Be4SiN4 (Pmm2) by the RPA on the rivals' mixture (on r2SCAN's orbitals) => E_RPA(compound) − E_RPA(competing phases) 61 meV/atom
orthorhombic CuSm2O4 (Cmce, orthorhombic) by r2SCAN+U => cell volume per atom 13.2 Å³/atom